Computed values

Formula, Symmetry, Case, Functional, Electron effective mass [m0]
cubic Pb2NiWO6, Fm-3m, uniaxial [001] strain of -2%, r²SCAN, 2.08
Y3CCl5, P-62m, -, AM05, 0.35